Calculated properties

ωB97X-D3(BJ) predicts that gaseous MnO3Cl⁻ (doublet, anion of: chlorotrioxomanganese) has a minimum center–ligand bond length r(Mn–O) of 1.570 angstrom, a center-to-ligand d_max(Mn–O) of 1.600 angstrom, an interatomic distance d(Mn-Cl) of 2.197 angstrom, a minimum bond angle θ(Cl–Mn–O) of 103 deg, a largest Cl–Mn–O bond angle of 106 deg and a narrowest O–Mn–O angle of 111 deg.